Q: What does r2SCAN give for TaNb2Rh5 (Pbam)?
A: The average Ta Bader charge is 1.32 e, the average Nb Bader charge is 1.36 e and the average Rh Bader charge is -0.81 e.

Q: What does r²SCAN+rVV10 give for K4BiPu3S8 (R-3m)?
A: The average K Bader charge is 0.80 e, the average Bi Bader charge is 1.37 e, the average Pu Bader charge is 1.82 e and the average S Bader charge is -1.26 e.

Task: estimate the r2SCAN result for LiAg3Ru2O6 (C2/m).
Answer: average Li Bader charge 0.90 e, average Ag Bader charge 0.52 e, average Ru Bader charge 1.86 e and average O Bader charge -1.03 e

Q: What does r2SCAN give for Cu2CoGeSe4 (Pmn2_1)?
A: The average Cu Bader charge is 0.43 e, the average Co Bader charge is 0.78 e, the average Ge Bader charge is 0.96 e and the average Se Bader charge is -0.65 e.

Task: estimate the r2SCAN result for Fe7Al4Ge6 (Im-3m).
Answer: average Fe Bader charge -0.17 e, average Al Bader charge 1.39 e and average Ge Bader charge -0.74 e

Task: estimate the r2SCAN result for Mg14AgSn (P4/mmm).
Answer: average Mg Bader charge 0.54 e, average Ag Bader charge -4.14 e and average Sn Bader charge -3.41 e

Q: What does r²SCAN+U give for K4PuF10 (C2/m)?
A: The average K Bader charge is 0.91 e, the average Pu Bader charge is 2.98 e and the average F Bader charge is -0.66 e.

Task: estimate the r2SCAN result for Ti3NbRh4 (Pmma).
Answer: average Ti Bader charge 1.42 e, average Nb Bader charge 1.12 e and average Rh Bader charge -1.35 e

Task: estimate the r²SCAN+U result for Rb4Fe3F12 (C2/m).
Answer: average Rb Bader charge 0.91 e, average Fe Bader charge 1.94 e and average F Bader charge -0.79 e

Q: What does r2SCAN give for LiSr2PtN2 (Pmmm)?
A: The average Li Bader charge is 0.85 e, the average Sr Bader charge is 1.43 e, the average Pt Bader charge is -0.27 e and the average N Bader charge is -1.72 e.

Task: estimate the r²SCAN+rVV10 result for K6Na3GaP4 (P63/mmc).
Answer: average K Bader charge 0.72 e, average Na Bader charge 0.78 e, average Ga Bader charge 0.51 e and average P Bader charge -1.80 e

Q: What does r²SCAN+U give for Sr2Cr2O7 (C2/m)?
A: The average Sr Bader charge is 1.68 e, the average Cr Bader charge is 2.12 e and the average O Bader charge is -1.08 e.